Computed values

intermetallic Hf3Ni2CuAl3 (P-62m, no. 189)
functional: r2SCAN
N(EF) including spin-orbit coupling: 0.37 per eV per atom
cohesion energy calculated with SO coupling: 5.23 eV atom⁻¹

BeSiSb2 (I-42d, no. 122), 121Sb Mössbauer parameters
functional: r²SCAN+rVV10
δIS (Sb, rel. to InSb): 0.90 mm/s
antimony nuclear quadrupole coupling e²Qq: 12.74 mm/s
electric field gradient Vzz at Sb: -29.1 ×10²¹ V/m²
Sb quadrupolar asymmetry parameter ηQ: 0.67